Task: estimate the DD-PBE0 on HSE06 geometries result for the (P_Si + V_Si) complex in 4H-SiC [P6_3mc] (4H polytype, charge -1, spin 1, on the hexagonal site of Si and the quasi-cubic site of Si, about Cs symmetry, nucleus: C with 3 Si at 1.82 to 1.83 Å, with the most spin, mean of 2 alike).
Answer: isotropic ¹³C hyperfine coupling a 55.9 MHz, axial ¹³C hyperfine coupling b (A∥ = a + 2b) 24.1 MHz and net spin on the atom (in its Voronoi cell) 0.553 electrons